compound, system, method, remark, "Ru 3d5/2 BE (vs. E_F, one-point calibration to experiment) [eV]", Ru 3d5/2 chemical shift referenced to the substrate's own Ru 3d5/2 line [eV], "Ru 3d5/2 CLS in the initial-state approximation, relative to the substrate peak [eV]", final-state term of ΔE_B(Ru 3d5/2) relative to the substrate peak [eV]
pristine Ru(0001), "surface Ru atom (bonded to 9 Ru, and to O and C of the adsorbate; level with the adsorbate-free surface's top heavy atom; one of 2 alike) beside the adsorbed product of the step Ru(dmbd)(CO)3 → Ru(dmbd)(CO)2* + CO* (dmbd = 2,3-dimethylbutadiene), coverage 0.99 per nm²", r²SCAN ΔSCF on r²SCAN+rVV10 geometries, "its lab check passed, but had no case like this; the product may have lower forms", 279.82, -0.18, -0.11, -0.07